Calculated properties

Calculations on an O atom (bonded to C, and to 2 Mo of the surface) of intact adsorbed CoCp(CO)2 on Mo(110) slab with a p(2×1) array of O adatoms in threefold-coordinated hollows (½ monolayer) (coverage 0.89 per nm²) with RPBE ΔSCF on r2SCAN+rVV10 geometries (remark: not checked against measurements) yield a core-level O 1s binding-energy shift (relative to O bonded to C in gaseous CoCp(CO)2, after adding the adsorbate-free surface's work function) of -2.49 eV.

Calculations on an O atom (neighbours Ga at 1.89 Å (which has 4 O), Ga at 1.92 Å (4 O), In at 2.20 Å (5 O), Zn at 2.20 Å (5 O); 2.54 Å from the defect) at an O vacancy (charge +2; the missing O was bonded to 3 In and 1 Ga; nearest metals Ga at 2.2 Å, In at 2.2 Å, In at 2.3 Å, In at 2.6 Å and Ga at 3.4 Å) in InGaZnO₄ in the amorphous phase with r2SCAN ΔSCF (remark: not checked against measurements; a learned potential made the glass; without the cell's charged background, about 0.2 eV higher per unit of positive charge) yield an O 1s chemical shift in binding energy, referenced to the average of all O sites in the defect-free film of 1.25 eV.

With r2SCAN ΔSCF on HSE06 geometries, we obtain for an O atom (bonded to 1 Si at 1.53 Å; 0.0 Å from the defect's centre; 7.5 Å into the amorphous SiO2 from the interface) at an O dangling bond (backed by one Si) (charge -1; 7.5 Å into the amorphous SiO2 from the interface) in a stack of SiO₂/Si(001) stack (structure 4) (remark: atoms' shifts narrowly missed their lab check; one small model of the interface) an O 1s binding energy shift with respect to the same atom without the defect of -5.43 eV.

Calculations on an O atom (in a molecule with no bond to the surface; bonded to C; accepting 2 H bonds from O) of intact adsorbed MeCHO on amorphous SiO₂ with a surface OH density of 4.1 nm⁻² (coverage 0.69 per nm²) with r2SCAN ΔSCF on r2SCAN+rVV10 geometries (remark: not checked against measurements; one small patch, and a learned potential made the glass; the surface is metastable, as it has a lower form; at best metastable, as a reacted form is lower; less sure, as electrons probably drifted into a level that the hole pulls down) yield a core-level O 1s binding-energy shift (relative to O bonded to C in gaseous MeCHO) of 0.58 eV and a final-state (screening) part of the O 1s shift (relative to O bonded to C in gaseous MeCHO) of -1.12 eV.